Computed values

DFT-HSE06 run on ZnN in F-43m, No. 216, cell parameters taken from CoN (remark: without LO-TO splitting) finished: highest Γ-point phonon frequency = 626 cm⁻¹
SCAN run on Lu2AgSn in Fm-3m, on the lattice of Y2AgSn finished: density of electronic states g(E) within roughly 0.2 eV on either side of the Fermi level = 0.839 states/eV per atom, mean Fermi speed = 4.086 10⁵ m/s
HSE03 run on PdMgSn in F-43m, No. 216 finished: density of electronic states g(E) within roughly 0.2 eV on either side of the Fermi level = 0.385 states/eV per atom, mean Fermi speed = 11.13 10⁵ m/s, Voigt–Reuss–Hill shear modulus = 28.33 GPa, aggregate Young's modulus Y (VRH) = 76.30 GPa, elastic stiffness c11 = 120.8 GPa, elastic stiffness c12 = 63.97 GPa
DFT-PBEsol run on BaPb2MgO in P4/mmm, No. 123 finished: formation energy per atom = -0.70 eV per atom
DFT-HSE06 run on BaCa3Se4 in P4/mmm, at 8 GPa finished: calculated minimum direct energy gap = 2.482 eV
DFT-PBEsol run on Y2CuNi in P4/mmm finished: atomic volume = 19.3 Å^3/atom
PET-OMat-S (machine-learned potential) run on TiZr2Zn3 in P4/mmm, No. 123 (remark: without LO-TO splitting) finished: highest Γ-point phonon frequency = 224 cm⁻¹
DFT-HSE06 run on PbBeZn2S4 in P3m1, No. 156 finished: crystallographic density Dx = 4.610 g/cm3, average distance from each atom to its closest neighbor = 2.324 Å, cell parameter a = 3.788 Å, c-axis lattice parameter = 13.77 Å, average Pb-site bond length (4 nearest neighbors) = 2.816 Å
PET-MAD-S 1.6 (machine-learned potential) run on TiTaRe2Mo4 in R-3m finished: compression modulus = 197 GPa
DFT-PBEsol run on Zr3TiN in Pm-3m, No. 221 finished: Drude ħω_p (rms average over x, y and z) = 4.252 eV, ρ × λ (directional average) = 9.693 10⁻¹⁶ Ω m², Voigt-Reuss-Hill Poisson ratio ν_VRH = 0.266, polycrystalline P-wave velocity = 6.419 km s⁻¹, S-wave velocity of the polycrystalline material = 3.626 km s⁻¹, θD from elastic constants = 461.4 K
HSE03 run on Zr2TiIr2In3 in Amm2 (remark: doubtful) finished: density of electronic states g(E) within roughly 0.2 eV on either side of the Fermi level = 0.218 states/eV per atom
MACE-MPA-0 (machine-learned potential) run on In3GaAl2Sb6 in Cm, No. 8 finished: formation energy per atom = -0.14 eV per atom